Simulation summary

At the PBEsol level, wurtzite AlN with charge-compensating vacancies on 4.17% of cation sites and 4.17% of N sites (stress-free, Al46N46 cell) shows an a of 3.134 angstrom and a c of 4.990 angstrom.
At the r2SCAN with semicore states level, a Zn atom (bonded to 5 O at 2.02 to 2.28 Å) in amorphous indium zinc oxide with an atomic In:Zn ratio of 1:5 (defect-free, quenched sample 2) (remark: such values missed their lab check; a learned potential made the glass) shows a ⁶⁷Zn quadrupole coupling constant (C_Q) of 17.7 MHz.
At the r2SCAN+rVV10 level, the reaction MeSO3H → O3SMe* + H* (by O-H scission, opening one of the surface's Si-O bonds; MeSO3H = methanesulfonic acid) on amorphous SiO2 with 4.1 OH per nm² (1.45 nm² cell) (remark: one patch of a glass that a learned potential made; the slab has a lower form) shows a d(H–O) of the new bond in the product of 0.97 angstrom and a d(O–Si) of the new bond in the product of 1.68 angstrom.
At the LDA on r2SCAN+rVV10 geometries level, a shorted capacitor of wurtzite Al0.67Sc0.33N (0001) between Ir(110) electrodes (8 cation planes thick, ordered alloy with zigzag chains of the rarer cation, fcc Ir strained to fit the film, abrupt single-domain model) (remark: the same calculation in r2SCAN+rVV10 missed its lab check; includes any change in the interface's bonding) shows a ΔΦ_B for electrons (P away from electrode − P toward electrode) of 0.58 eV.